Computed values

r2SCAN predicts that the (001) surface of rock-salt YbS (space group Fm-3m) (17.0 Å film) has a distance between the film's outermost nuclei of 14.01 Å. PBE+D3(BJ) predicts that the (010) surface of Al2GeSiO7 (space group Cm) (3.9 Å film) has a calculated smallest direct gap of 1.174 eV.